First-principles data

## CuNi8F24 in Pmmm
r2SCAN results
crystallographic density D_x: 4.35 g/cm³
ΔE vs. competing phases: 39 meV/atom
cohesive energy per atom: 3.85 eV/atom
Fermi-level density of states: 0.21 per eV per atom

## PbCu2GeS4 in I-42m
HSE06 results
magnetic moment per atom: 0.00 μ_B/atom

## BeAl2HfN4 in Pc
r2SCAN results
hydrostatic piezoelectric strain constant: 4.3 pC/N
max. piezoelectric shear coefficient d_shear: 20.2 pC/N
maximum thickness-shear electromechanical coupling coefficient k²: 19.3 %

## ScAsS4 in P-1
G0W0 with spin-orbit coupling results
theoretical bandgap: 3.11 eV